Calculated properties

Crystal, Space group, Theory, Bulk modulus [GPa]
ScZr2Te4, C2/m, r²SCAN, 57
Y4ThN5, I4/m, r2SCAN+rVV10, 175
Ca2LaGeN, P4/mmm, r2SCAN+rVV10, 71
KAlMo2O8, P-3m1, r2SCAN+rVV10, 50
KSnO(AsO4), Pna21, r²SCAN, 71
Ca2RhZn3, R-3m, r2SCAN+rVV10, 77
Fe4Ti2O9, P1, r2SCAN+U, 191
Zr3Al2, P4_2/mnm, r2SCAN+rVV10, 113
Y4Co4Ga, C2/m, r2SCAN+rVV10, 83
ScVB4, P6/mmm, PBEsol, 245
Ca2InSn, Amm2, r²SCAN, 39
Sr4Ta3O10, I4/mmm, r²SCAN, 172